| Formula | Space group | Functional | Result |
|---|---|---|---|
| MnPtCuZn | F-43m | DFT (r2SCAN) | C11 153 GPa; C12 151 GPa; C44 90.1 GPa |
| SrMg2NiF8 | Cmmm | r²SCAN+U | m_e* (DOS) 28 m0; effective density of states for electrons at T = 300 K 3.6e+21 per cm³; splitting between the lowest CB and the next like-spin CB 0.18 eV; hole effective mass m_h* 23 m0; m_dh* 15 m0; valence band effective density of states N_v at 300 K 1.5e+21 per cm³ |